α-cristobalite SiO2(101) with 4.9 single silanols per nm², recoil ejection of O from the surface, momentum imparted along the outward normal to O lying 1.50 Å below the uppermost atom and held to the surface by 2 O-Si bonds, 1.63 nm² surface cell at 0 K by r2SCAN (remark: not checked against measurements) => unrelaxed binding energy of O (cost of removal as a neutral atom, all atoms fixed) 9.55 eV
M-phase (P21/c) ZrO$_{2}$ (001) film with 2 layers of metal ions and vacuum on both sides, H$_{2}$O uptake: 2 per 27 Å² per face by r2SCAN+rVV10 (remark: not checked against measurements) => layer-averaged bond length for cation layer 1 (layer 1 outermost, both faces averaged) 2.146 angstrom
Ir(C$_{2}$H$_{5}$)(CO)$_{3}$(a) → Ir(CO)$_{3}$(a) + C$_{2}$H$_{5}$(a) on the iridium (111) surface by harmonic transition-state theory on optB88-vdW//rev-vdW-DF2 (remark: the same calculation in rev-vdW-DF2 missed its lab check on barriers; the barrier may be far too high, as the path may not begin at the reactant's lowest pose) => log₁₀(k_−1/s⁻¹), reverse step, per site with θ = 1 for each reacting adsorbate, T = 300 °C -0.7
β-Ga$_{2}$O$_{3}$, vacancy-vacancy pair ($\mathrm{V_{O}}$–$\mathrm{V_{O}}$), charge +2, on the O site with 3 Ga at 1.84 to 1.94 Å, atom: O with 4 Ga at 1.93 to 2.10 Å, 2.5 Å from the defect by r2SCAN (remark: the vacancy's electrons may be shared out unevenly) => ground-state partial charge on oxygen from Bader analysis -1.30 e, Bader charge difference Δq of O (defective minus pristine crystal) 0.01 e
alpha-Al2O3 [R-3c], Mg on Al's site next to interstitial H, charge +2, C1 symmetry, local vibrational mode: the highest of 3, mainly a stretch of O-H by PBEsol at r2SCAN's lattice (remark: rough, as the stretch pulls hard on its neighbours) => ω$_{harm}$ 2848 cm⁻¹
gaseous NbCl5(PH3), name: pentachloro(phosphine)niobium by binary-encounter-Bethe (BEB) theory on Hartree-Fock orbitals with an ωB97M-V threshold (remark: not checked against measurements; Hartree-Fock's electronic state may differ from DFT's) => k$_{ion}$ (Maxwellian electrons, k$_{BT}$ = 2 eV) 3.4e-16 m³/s, k$_{ion}$ (Maxwellian electrons, k$_{BT}$ = 3 eV) 3.5e-15 m³/s, k$_{ion}$ (Maxwellian electrons, k$_{BT}$ = 5 eV) 2.7e-14 m³/s, k$_{ion}$ (Maxwellian electrons, k$_{BT}$ = 10 eV) 1.5e-13 m³/s
amorphous InGaZnO4, Zn atom (with a share of the trapped electrons; neighbours O at 1.99, 2.02 and 2.03 Å; nearest metal In at 2.55 Å; 5.51 Å from the defect) at interstitial H (charge -1; as a hydroxyl; nearest metals Zn at 2.5 Å, Ga at 2.6 Å, Ga at 2.6 Å, Zn at 2.7 Å and In at 3.0 Å) by r2SCAN (remark: not checked against measurements; a learned potential made the glass; it may ionize in a larger cell; metals trap two of the electrons, and in HSE06 such forms are almost never as stable as charge +1; includes a lasting rearrangement of the glass; without the cell's charged background, about 0.2 eV higher per unit of positive charge; with the core hole its sign may differ) => initial-state Zn 1s core-level binding energy shift relative to the Zn average in the defect-free film 0.71 eV, ΔE$_{B}$(Zn 1s, initial state) with respect to the same site in the defect-free cell 0.52 eV
gaseous GaClBr, name: bromochlorogallium by ωB97X-D3(BJ) => zero-point vibrational energy (ZPVE) 0.050 eV
reaction CH2C* → CH2* + C* on N-terminated ε-TaN(10-11) by rev-vdW-DF2 (remark: not checked against measurements) => reaction energy with each species adsorbed separately 0.40 eV
elementary step N$_{2}$H$_{4}$* + I* → NH$_{2}$NH* + HI* on Mo(110) by rev-vdW-DF2 (remark: this method missed its lab check) => E$_{a}$ relative to separately adsorbed reactants 2.04 eV
Cu + SiH$_{3}$Cl product channel of the gas-phase CuCl + SiH$_{3}$ reaction by transition-state theory with Eckart tunneling on PBE0-D3(BJ)//ωB97X-D3(BJ) (remark: not checked against measurements; in ωB97M-V at 300 °C it's limited by collisions, so only an upper bound; overstated, as the saddle lies below the reactants) => decadic logarithm of the reaction rate constant in cm³ per molecule per second at 100 °C in the high-pressure limit -9.3, decadic logarithm of the reaction rate constant in cm³ per molecule per second at 200 °C in the high-pressure limit -9.3, decadic logarithm of the reaction rate constant in cm³ per molecule per second at 300 °C in the high-pressure limit -9.3, decadic logarithm of the reaction rate constant in cm³ per molecule per second at 400 °C in the high-pressure limit -9.2
gaseous CFClBr, name: bromochlorofluoromethyl radical by r2SCAN-D4//ωB97X-D3(BJ) (remark: not checked against measurements) => vertical ionization potential 8.99 eV, electron affinity (vertical) 0.57 eV, electron affinity (adiabatic) 2.12 eV, E(neutral) − E(anion) at the anion's equilibrium geometry 3.22 eV
electron-impact dissociative attachment of SeO$_{2}$Cl$_{2}$ gas forming SeOCl$_{2}$ and O⁻ by CCSD(T)//ωB97X-D3(BJ) (remark: not checked against measurements) => 0 K thermochemical limit for the reaction 0.90 eV
gaseous Zr(NH2)2⁻, doublet, anion of: diamidozirconium by ωB97X-D3(BJ) => Zr partial atomic charge (Hirshfeld) -0.34 e, Hirshfeld q(NH2) per ligand -0.33 e, Hirshfeld atomic spin population of zirconium 0.99, Hirshfeld spin population of each amido (NH₂) group 0.01
a-Si:H with 10 at.% H (H$_{12}$Si$_{108}$ model), one CO molecule, at the minimum-energy site of one simulation cell, centre 2.63 Å from the closest atom of the guest-free glass, closest contact O···H = 2.65 Å by PBE0-D3(BJ) on r2SCAN+rVV10 geometries (remark: not checked against measurements; a learned potential made the glass; for the intact gas, which may also react with the glass) => ΔE$_{sol}$ (free gas → dissolved state, negative if exothermic) -0.36 eV
Pt substituting for one Si atom 2.1 Å beneath the Ru/Si-terminated (110) surface of CsCl-type RuSi by RPBE on rescaled rev-vdW-DF2 geometries (remark: the same calculation in rev-vdW-DF2 missed its lab check on pure metals) => E$_{sub}$ (Pt replacing Si, solid Pt and Si as references) 2.24 eV, segregation energy ΔE$_{seg}$ referenced to a like site 4.2 Å beneath the surface (negative values favour this site) -0.25 eV
Cl-covered Ge(110), reaction GeH4(g) + Cl* → GeH3* + HCl(g) (exchange with a surface group; the two bonds swap partners) at a surface Ge atom, 1.36 nm² cell by ωB97M-V//r2SCAN+rVV10 (remark: not checked against measurements; includes a rearrangement after desorption; includes the strain of a crowded layer) => overall energy barrier including desorption (largest rise from any state to a later one) 2.70 eV
reaction N2H4* → 2 NH2* on Ru(0001) precovered with 0.6 cymene per nm², 1.59 nm² cell, cymene: p-cymene by optB88-vdW//rev-vdW-DF2 (remark: not checked against measurements) => reaction energy with each species adsorbed separately -1.82 eV
Al$_{3}$Nb [#139], niobium self-interstitial, tetragonal D0_22, defect forces one Al out of its lattice position by PBEsol + dilute-defect thermodynamics (remark: not checked against measurements; may not be converged with the cell's size) => low-temperature effective formation energy at exact stoichiometry 6.18 eV
gas-phase dissociative ionization e⁻ + CuCl(SMe2) → Cu(SMe2)⁺ + Cl + 2 e⁻ by r2SCAN-D4//ωB97X-D3(BJ) (remark: not checked against measurements) => 0 K thermochemical limit for the reaction 10.88 eV
perovskite compound YScO$_{3}$, SG Pnma, σ$_{ij}$ = 0, pseudocubic a ≤ b ≤ c by PBEsol (remark: the same calculation in r2SCAN+rVV10 missed its lab check) => soft-mode frequency along the a axis 185 cm⁻¹, soft phonon frequency for polarization along b 185 cm⁻¹, frequency of the soft mode polarized along c 116 cm⁻¹, fraction of the a-axis ionic permittivity due to the soft mode 0.27, fraction of the b-axis ionic permittivity due to the soft mode 0.27, Δε$_{soft}$/ε$_{ion}$ along c 0.67
wurtzite-type AlN with scandium substituted on 16.7% of the cation sites, fully relaxed, single Al$_{40}$Sc$_{8}$N$_{48}$ SQS by LDA (remark: the same calculation in r2SCAN+rVV10 missed its lab check) => high-frequency dielectric constant perpendicular to the c axis 4.91, ε$_{∞}$,∥ 5.17
the gas-phase dissociative electron attachment e⁻ + Hguan → (CH3)2CHNHC(N(CH3)2)NC(CH3)2⁻ + H, parent molecule: N,N'-diisopropyl-N'',N''-dimethylguanidine by r2SCAN-D4//ωB97X-D3(BJ) (remark: not checked against measurements) => 0 K thermochemical limit for the reaction 3.55 eV
LiLaGe2 [Pnma], r2SCAN structure, axes b < a < c by r2SCAN + SOC + Boltzmann transport with a constant mean free path (remark: not checked against measurements) => three-axis average of the transverse orbital MR at a field-mean free path product of 100 T nm 2.6 %, three-axis average of the transverse orbital MR at a field-mean free path product of 1000 T nm 72 %, longitudinal orbital magnetoresistance Δρ/ρ at Bℓ = 100 T nm, averaged over three axes 0.68 %, longitudinal orbital magnetoresistance Δρ/ρ at Bℓ = 1000 T nm, averaged over three axes 15 %
zinc-blende SiGe [F-43m], interstitial H next to interstitial O, an ordered alloy, charge -1, Cs symmetry, local vibrational mode: the 2nd highest of 8, shared by the defect's O and H by PBEsol at r2SCAN's lattice => vibrational wavenumber in the harmonic approximation using a cell with 64 sites and a single k point 887 cm⁻¹
Co(CO)$_{2}$(ads) on (Co,Si)-terminated CoSi(100) with SiCl(ads) already present at 8.5 nm⁻², in-plane cell area 1.17 nm² by RPBE//rev-vdW-DF2 (remark: the same calculation in rev-vdW-DF2 missed its lab check on clean surfaces; the layer rearranges into a higher form than its reference, and a lower one may exist; the search may have missed a lower arrangement of the layer) => energy of formation from Co(s), CH$_{4}$(g), H$_{2}$O(g) and H$_{2}$(g) 5.02 eV, coverage-induced change in adsorption energy from the clean surface (positive if weaker) 2.09 eV
a single Y adatom on monolayer MoS2 by transition-state theory on rev-vdW-DF2 with r2SCAN+rVV10's prefactor (remark: the same calculation in r2SCAN+rVV10 missed its lab check on barriers) => jump rate per path along the easiest diffusion direction at 25 °C 5.4e+06 s⁻¹, jump rate per path along the easiest diffusion direction at 100 °C 8.4e+07 s⁻¹, jump rate per path along the easiest diffusion direction at 250 °C 1.9e+09 s⁻¹, jump rate per path along the easiest diffusion direction at 400 °C 1.1e+10 s⁻¹
β-N$_{4}$Si$_{3}$ [#176], vacancy-titanium pair ($\mathrm{V_{N}}$–$\mathrm{Ti_{Si}}$), charge 0, spin 1/2, on the N site with 3 Si at a mean 1.73 Å, about Cs symmetry, nucleus: N with 3 Si at 1.73 to 1.75 Å, 3.51 Å from the atom with the most spin, mean of 2 alike by HSE06 => p contribution to the site's PAW-sphere spin magnetisation 0.012 electrons
a-GaZnO (Ga:Zn = 1:1), Ga atom (bonded to 4 O; 3.16 Å from the defect) at an O vacancy holding one H (charge -1; as H on metal; the missing O was bonded to 2 Ga and 2 Zn; nearest metals Ga at 1.5 Å, Ga at 1.6 Å, Zn at 1.9 Å, Zn at 2.4 Å and Zn at 2.9 Å) by r2SCAN (remark: such values missed their lab check; a learned potential made the glass; metals trap two of the electrons, and in HSE06 such forms are almost never as stable as charge +1) => ⁷¹Ga quadrupolar coupling constant C_Q 21.8 MHz, electric-field-gradient (EFG) asymmetry η 0.26
ZrAl [Cmcm], 0.2 at.% excess Zr by RPBE + transition-state theory with r2SCAN vibrations (remark: the same calculation in r2SCAN missed its lab check on diffusion in compounds; a lower path may exist) => E$_{a}$(D$_{f}$.u., ∥ b, 300 °C) for net transport of whole formula units, non-tracer 3.96 eV, log10 of the mass-transport (not tracer) diffusion coefficient of whole formula units in cm²/s at 100 °C along the b axis -55.2, log10 of the mass-transport (not tracer) diffusion coefficient of whole formula units in cm²/s at 300 °C along the b axis -36.5, log10 of the mass-transport (not tracer) diffusion coefficient of whole formula units in cm²/s at 400 °C along the b axis -31.3
threefold-coordinated Si atom (Si_3≡Si•) near the interface of HfO$_{2}$/SiO$_{2}$ on Si(001), 0.6 Å into the Si from interface 4, the lower (001) face of Si against SiO2, total charge 0, reaction: Si• + H2 → Si-H + H by r2SCAN + harmonic transition-state theory (remark: one path at one site in one model; the released atom ends up bonded, not free; an end point may not be fully relaxed; more than one step, with one saddle converged; only H's modes are counted; no tunnelling; the same calculation in HSE06 missed its lab check) => k$_{H}$/k$_{D}$ for the forward reaction at 125 °C 4.8, k$_{H}$/k$_{D}$ for the forward reaction at 400 °C 2.8
isolated neutral As–I atom pair, most stable electronic state found by scalar-relativistic r2SCAN => excitation energy from the lowest to the next electron configuration found at 0.7 Å 0.49 eV